DFT results

| crystal | case | method | remark | piezoelectric modulus d33,f of a laterally clamped film along the surface normal [pm/V] |
|---|---|---|---|---|
| La-doped wurtzite AlN with La on 16.7% of cation sites | (0001) thin film under -3% biaxial strain, one quasirandom Al40La8N48 supercell, monodomain state | LDA | the same calculation in r2SCAN+rVV10 missed its lab check | 2.80 |
| Al-doped polar orthorhombic ZrO2 (Pca2₁) with Al on 6.25% of cation sites and charge-compensating vacancies on 1.56% of O sites | (001) film, -3% biaxial strain, Zr30Al2O63 SQS cell, single domain, axis 1 = long axis, axis 3 ∥ P (fluorite reference) | LDA | not checked against measurements; functionals disagree widely | -1.04 |